Simulation summary

According to r2SCAN, TiWC (space group P3m1) has a near-Fermi-level density of states (DOS, window half-width ≈ 0.2 eV) of 0.243 states/eV per atom, an average electron speed at the Fermi level of 2.333 10⁵ m/s, a modulus of rigidity (Hill average) of 131.4 GPa, a polycrystalline Young's modulus (Hill) of 337.0 GPa, an elastic modulus C$_{11}$ of 473.1 GPa and an elastic modulus C$_{12}$ of 173.7 GPa.